{"compound": "RuPtGaGe", "space_group": "F-43m", "method": "PBEsol", "density of electronic states g(E) within roughly 0.2 eV on either side of the Fermi level [states/eV per atom]": 1.002, "mean magnitude of the group velocity on the Fermi surface [10⁵ m/s]": 3.003, "ħω_p (directional average) [eV]": 5.689, "ρ0λ averaged over transport directions [10⁻¹⁶ Ω m²]": 8.326}
{"compound": "BaSrHfS4", "space_group": "P21/m", "method": "PBEsol", "calculated VBM–CBM gap [eV]": 2.26}
{"compound": "Ba3MgAg2", "space_group": "P4/mmm", "method": "r2SCAN+SOC", "density of electronic states g(E) within roughly 0.4 eV on either side of the Fermi level [states/eV per atom]": 0.883}
{"compound": "PdSi2", "space_group": "Fm-3m", "system": "fixed NiSi2 cell", "method": "r2SCAN", "mean nearest-neighbour distance [angstrom]": 2.331, "average nearest-neighbor distance at the 8-coordinate Pd site [angstrom]": 2.331}
{"compound": "Na2LaScSeS3", "space_group": "Pm", "system": "ε_biax = +2% in the (010) plane, all other strains zero", "method": "r2SCAN", "mean nearest-neighbour distance [angstrom]": 2.782, "shortest Se–X distance (X in the first shell) [angstrom]": 2.793, "longest center-to-vertex distance in the Se coordination polyhedron [angstrom]": 3.065}
{"compound": "Ba4HfSnO8", "space_group": "Cmmm", "method": "PBEsol", "volume [Å³/atom]": 16.2}
{"compound": "BaMgPH", "space_group": "P63mc", "method": "PET-OMAD-S+D3(BJ) (machine-learned potential)", "lowest zone-center optical phonon frequency (negative if imaginary) [1/cm]": 71.19}
{"compound": "PbGe3Si2N8", "space_group": "R-3m", "method": "MS0", "heat of formation [eV/atom]": 0.10}
{"compound": "Mg4CuZn", "space_group": "I422", "method": "HSE06", "density of electronic states g(E) within roughly 0.4 eV on either side of the Fermi level [states/eV per atom]": 0.306}
{"compound": "Zr3PtSe8", "space_group": "P-3m1", "method": "r2SCAN+D3(BJ)", "lattice constant a [angstrom]": 3.762, "c-axis length [angstrom]": 23.92, "D_calc [g cm⁻³]": 6.236, "mean nearest-neighbour distance [angstrom]": 2.643, "shortest Pt–X distance (X in the first shell) [angstrom]": 2.520, "longest center-to-vertex distance in the Pt coordination polyhedron [angstrom]": 2.520}
{"compound": "GaAl6Sb3As4", "space_group": "C2/m", "method": "r2SCAN", "Debye characteristic temperature from elastic data [K]": 305.8}
{"compound": "ZrNbSe4", "space_group": "P2/m", "method": "r2SCAN+D3(BJ)", "density of electronic states g(E) within roughly 0.2 eV on either side of the Fermi level [states/eV per atom]": 0.428}
{"compound": "TaW3", "space_group": "Immm", "method": "PBEsol", "lowest zone-center optical phonon frequency (negative if imaginary) [1/cm]": 147.2}
{"compound": "TiPdAs", "space_group": "P-62m", "method": "LDA", "remark": "doubtful: it includes the strain energy of another functional's geometry", "heat of formation [eV/atom]": -0.76}
{"compound": "SnZnS2", "space_group": "R3m", "system": "(0001)-plane biaxial strain: +0.75%", "method": "r2SCAN+rVV10", "energy difference ΔE with respect to the unstrained lattice [meV per atom]": 0.969, "average in-plane stress (tensile positive) [GPa]": 0.899}
{"compound": "TaNbAsN", "space_group": "Pc", "method": "r2SCAN", "remark": "without LO-TO splitting", "highest-frequency Γ mode without LO–TO splitting [1/cm]": 764}